BiCuOS [P4/nmm] by hybrid DFT (HSE06) => calculated band gap 1.43 eV [experiment: optical gap 1.1 eV (powder, 298 K, approximate, optical absorption spectroscopy)]
NaNb3O8 [Pm-3m] by DFT (r2SCAN) => crystal density 5.93 g/cm³, signed distance to the hull of all other phases (positive above) 329 meV per atom, cohesive energy Ec 6.11 eV per atom
Al4TiO8 [C2/m] by hybrid DFT (HSE06) => calculated band gap 4.26 eV
UNS [P4/nmm] by DFT (r2SCAN) => net magnetization 0.33 μB per atom